Task: estimate the r2SCAN+rVV10 result for Sb4Se3SI4 in Pm.
Answer: mean atoms-in-molecules (AIM) basin volume for Sb 24.0 Å^3, mean atoms-in-molecules (AIM) basin volume for Se 29.3 Å^3, mean atoms-in-molecules (AIM) basin volume for S 26.8 Å^3 and mean atoms-in-molecules (AIM) basin volume for I 41.9 Å^3

Task: estimate the r²SCAN result for tetragonal Ca-Pd-Al compound CaPd$_{2}$Al$_{2}$ in P4/nmm, No. 129.
Answer: ε″ (interband, 0.5 eV) 122, ε″ (interband, 0.75 eV) 67, ε″ (interband, 1 eV) 39, ε″ (interband, 1.25 eV) 20, ε″ (interband, 1.5 eV) 15 and ε″ (interband, 2 eV) 7.9

Task: estimate the r2SCAN+rVV10 result for triclinic C$_{12}$H$_{16}$N$_{6}$NiO$_{2}$S$_{2}$ in P-1, No. 2.
Answer: electron DOS effective mass 4.9 m₀, effective density of states in the conduction band at 300 K 2.7e+20 per cm³, splitting between the lowest CB and the next like-spin CB 0.30 eV, E$_{CBM}$(opposite spin) − E$_{CBM}$ 0.03 eV, hole mass 7.0 m₀ and hole density-of-states effective mass 9.3 m₀

Q: What does r²SCAN give for tetragonal strontium cobalt ruthenium phosphide SrCoRuP$_{2}$ in I-4m2, No. 119?
A: The unscreened Drude plasma frequency ħω_p is 3.47 eV, the smallest principal Drude plasma energy ħω_p is 2.21 eV, the lowest bulk plasmon energy is 17.30 eV, the solar absorptance of an opaque sample is 52 %, the luminous transmittance T$_{lum}$ for a 10 nm thin film is 33 % and the spectral extent of optical hyperbolicity is 0.00 eV.

Task: estimate the r2SCAN+U result for AgCuO2 in C2.
Answer: magnetization M 0.00 Bohr magnetons per atom

Q: What does r²SCAN give for tetragonal praseodymium rhenium oxide Pr$_{2}$ReO$_{5}$ in I4/m, No. 87?
A: The Pr 5d electron count per atom (filled states) is 1.2, the occupied Pr 5d band center relative to the valence band maximum is -3.74 eV, the Re 5d electron count per atom (filled states) is 4.6, the occupied Re 5d band center relative to the valence band maximum is -4.35 eV, the O 2p electron count per atom (filled states) is 4.9 and the occupied O 2p band center relative to the valence band maximum is -3.32 eV.

Q: What does r2SCAN+rVV10 give for rhombohedral thorium aluminum selenide Th$_{2}$Al$_{2}$Se in R-3m, No. 166?
A: The ε″ (interband, 0.5 eV) is 48, the ε″ (interband, 0.75 eV) is 27, the ε″ (interband, 1 eV) is 29, the ε″ (interband, 1.25 eV) is 28, the ε″ (interband, 1.5 eV) is 23 and the ε″ (interband, 2 eV) is 14.

Q: What does r²SCAN give for tetragonal strontium hydride chloride (SrHCl) in P4/nmm, No. 129?
A: The H 1s electron count per atom (filled states) is 1.7, the occupied H 1s band center relative to the valence band maximum is -0.43 eV, the Cl 3p electron count per atom (filled states) is 5.8 and the occupied Cl 3p band center relative to the valence band maximum is -2.47 eV.

Task: estimate the r2SCAN+rVV10 result for monoclinic francium potassium selenide FrKSe$_{5}$ in Cm, No. 8.
Answer: m$_{e}$* (17° from a*) 0.19 m₀, electron effective mass at 17° from the c axis 2.1 m₀ and m$_{e}$* along b 2.1 m₀

Q: What does r²SCAN give for orthorhombic magnesium zirconate (MgZrO$_{3}$) in Pnma, No. 62?
A: The formation energy per atom is -3.30 eV per atom.

Q: What does r2SCAN+rVV10 give for Tl2USe2S2 in Immm?
A: The mean Bader effective charge Q$_{B}$ of Tl is 0.59 e, the mean Bader effective charge Q$_{B}$ of U is 2.06 e, the mean Bader effective charge Q$_{B}$ of Se is -0.74 e and the mean Bader effective charge Q$_{B}$ of S is -0.88 e.

Q: What does r²SCAN give for hexagonal ScAlCO in P6$_{3}$mc, No. 186?
A: The energy spacing of the two uppermost valence bands is 0.00 eV.

Task: estimate the r²SCAN result for monoclinic lanthanum yttrium sulfide LaY$_{5}$S$_{6}$ in C2/m, No. 12 (remark: metallic, and in good metals electrons carry most of the heat).
Answer: K/μ 2.12, longitudinal wave velocity 5.66 km s⁻¹, sound velocity v$_{T}$ (shear mode) 3.04 km s⁻¹, average acoustic velocity 3.40 km s⁻¹, Debye temperature T$_{D}$ 362 K and minimum lattice thermal conductivity 0.84 W/m-K

Q: What does r2SCAN+rVV10 shifted to the HSE06 gap give for monoclinic PdP$_{2}$S$_{6}$ in C2, No. 5?
A: The computed onset energy in excess of the band gap E$_{g}$ is 0.23 eV, the photon energy at which the direct absorption coefficient reaches 10 μm⁻¹ is 1.68 eV, the direct optical absorption coefficient α at λ = 589 nm is 50 per μm and the ideal solar cell efficiency η (thickness L = 0.5 μm, direct absorption) is 25.5 %.

Task: estimate the r²SCAN result for SrCuAs in I41md.
Answer: electron DOS effective mass 3.3 m₀, effective density of states in the conduction band at 300 K 1.5e+20 per cm³, spacing of the two lowest CBs 0.00 eV, hole mass 0.47 m₀, hole density-of-states effective mass 2.1 m₀ and N$_{v}$ at 300 K 7.8e+19 per cm³

Task: estimate the r²SCAN result for trigonal V$_{4}$CNS$_{2}$ in P-3m1, No. 164.
Answer: plasma frequency 2.16 eV, root-mean-square Fermi velocity 1.41 ×10⁵ m/s, ρ·λ 17.4 ×10⁻¹⁶ Ω m², minimum plasma energy ħω_p 0.98 eV, plasma frequency along the direction where it is highest 2.55 eV and best-axis ρλ 12.4 ×10⁻¹⁶ Ω m²